DFT results

formula, space group, system, functional, remark, result
monoclinic bismuth antimonate, -, "Pb-on-Bi substitution, doped with 25% lead", DFT (LDA), -, total spin magnetic moment of the cell 0.975 Bohr magnetons; maximum spin magnetic moment on a single atom 0.186 Bohr magnetons
RbSn2AsBr2, P-6m2, "S-on-Br substitution, sublattice concentration 1/8", DFT-PBEsol, "doubtful: the moment doesn't fit the electron count, so bands are partly filled on this k-mesh", total spin magnetic moment of the cell 0.649 Bohr magnetons; maximum spin magnetic moment on a single atom 0.046 Bohr magnetons
WMoSSe3, P3m1, "neutral vacant W site, biaxial ε∥ = -2% on (0001), 24 atoms/cell", DFT-PBEsol, "doubtful: the moment doesn't fit the electron count, so bands are partly filled on this k-mesh", total spin magnetic moment of the cell 1.143 Bohr magnetons; maximum spin magnetic moment on a single atom 0.213 Bohr magnetons
GeSi5N8, I-4, "Bi-on-Si substitution (site 2 of 2), sublattice concentration 1/10", DFT-HSE06, doubtful, total spin magnetic moment of the cell 0.996 Bohr magnetons
tantala (Ta2O5), C2/m, "neutral vacant Ta site, 28 atoms/cell", DFT-PBE, -, total spin magnetic moment of the cell 5 Bohr magnetons; maximum spin magnetic moment on a single atom 1.113 Bohr magnetons
InGa4AlP6, P3m1, "neutral Ga vacancy (site 2 of 4), 36-atom cell", DFT-r2SCAN, doubtful, total spin magnetic moment of the cell 1 Bohr magnetons
Mg2CdZnO4, P4/mmm, "neutral F interstitial, 32-atom cell", r²SCAN+rVV10, doubtful, total spin magnetic moment of the cell 0.353 Bohr magnetons; maximum spin magnetic moment on a single atom 0.148 Bohr magnetons
Be3ZnO4, I-42m, "neutral vacant Be site (site 2 of 2), biaxial ε∥ = +0.5% on (001), 40 atoms/cell", PW91, -, total spin magnetic moment of the cell 2 Bohr magnetons; maximum spin magnetic moment on a single atom 0.178 Bohr magnetons
β-CaB2H8, P42/m, "Zn-on-B substitution, doped with 25% zinc", BLYP, doubtful, total spin magnetic moment of the cell 0.200 Bohr magnetons; maximum spin magnetic moment on a single atom 0.044 Bohr magnetons
WZ indium(III) phosphide, -, "Pb-on-In substitution, sublattice concentration 1/18", DFT-PBEsol, doubtful, total spin magnetic moment of the cell 0.010 Bohr magnetons; maximum spin magnetic moment on a single atom 0.002 Bohr magnetons
2H-molybdenum ditelluride, P63/mmc, "neutral Mo-on-Te antisite defect, biaxial ε∥ = +1% on (0001), 24 atoms/cell", DFT (LDA), -, total spin magnetic moment of the cell 0.000 Bohr magnetons; maximum spin magnetic moment on a single atom 0.000 Bohr magnetons
thenardite (Na2SO4), Fddd, "F substituting for O, 1 in 16", DFT (LDA), -, total spin magnetic moment of the cell 1 Bohr magnetons; maximum spin magnetic moment on a single atom 0.386 Bohr magnetons